{"compound": "Rh(acac)(CO)₂* → Rh(CH₃C(O)CHC(CH₂)O)(CO)₂* + H* on Rh(111) with an Al precoverage of 11.4 per nm²", "system": "1.57 nm² cell, acac: acetylacetonate", "method": "harmonic transition-state theory on rev-vdW-DF2", "remark": "this method missed its lab check on clean surfaces' barriers; the layer has a lower arrangement that the search missed; the surface itself rearranges; the search may have missed a lower arrangement of the layer; may be too fast, as any rise to the separated fragments isn't counted; further bonds break past the saddle", "log10 of the reaction probability per incident gas molecule at 300 °C": 0.0}
{"compound": "loss of one H atom from adsorbed CH₃OH to the Ir(111) surface, leaving CH₃O* and H*, at an oxygen precoverage of 9.7 atoms per nm²", "system": "in-plane cell area 1.03 nm²", "method": "harmonic transition-state theory on rev-vdW-DF2", "remark": "this method missed its lab check on clean surfaces' barriers; the barrier may be too high, as the path starts above the reactants' lowest state; the layer rearranges into a higher form than its reference, and a lower one may exist; the search may have missed a lower arrangement of the layer", "log10 γ (reaction probability per gas-phase collision with the surface, no blocking by the layer, 300 °C)": -9.9}